TASK predicts that a Ga vacancy near the interface of SiO2 on the polar faces of GaN (3.3 Å into the GaN from interface 1, the Ga face, (0001), of GaN against SiO2) (remark: one site in one model; shallow levels aren't counted; the defect moves or rebonds away from this site) has a stable charge with the Fermi level at the VBM of GaN of 3 e and a stable charge with the Fermi level at the CBM of GaN of -3 e.

r²SCAN gives V_Ga near the interface of Al₂SiO₅ with the (0001) face of GaN (in GaN, 1.5 Å from interface 2 (GaN (0001̄), N face, against Al₂SiO₅), 4 N neighbours) (remark: one site in one model; shallow levels aren't counted; the defect moves or rebonds away from this site; includes a wider rearrangement of the stack) a stable charge with the Fermi level at the VBM of GaN of 3 e and a stable charge with the Fermi level at the CBM of GaN of -2 e.

TASK predicts that Ga vacancy near the pseudomorphic Al₀.₂₅Ga₀.₇₅N/GaN(0001) interface (6.1 Å deep in Al₀.₂₅Ga₀.₇₅N, from interface 2 (N-polar (0001̄) GaN against Al₀.₂₅Ga₀.₇₅N), 4-fold N coordinated) (remark: one site in one model; shallow levels aren't counted) has a stable charge with the Fermi level at the VBM of GaN of 0.00 e and a stable charge with the Fermi level at the CBM of GaN of -3 e.

TASK predicts that an N vacancy with added F near the interface of Si₃N₄ on the polar faces of GaN (interface 2 (Si₃N₄ on N-polar GaN(0001̄)), 6.0 Å into the GaN) (remark: one site in one model; shallow levels aren't counted) has a stable charge with the Fermi level at the VBM of GaN of 2 e and a stable charge with the Fermi level at the CBM of GaN of 0.00 e.